Simulation summary

solid Ni(C9H21Si2)2 (C9H21Si2 has SMILES C[Si](C)(C)C=C[CH-][Si](C)(C)C), molecular crystal, space group P-1 by rev-vdW-DF2 => mean bond length ⟨d(Ni–C)⟩ 2.004 Å, nearest H–H distance between neighbouring molecules 2.21 Å, intermolecular d$_{min}$(C···H) 2.86 Å, nearest C–C distance between neighbouring molecules 3.58 Å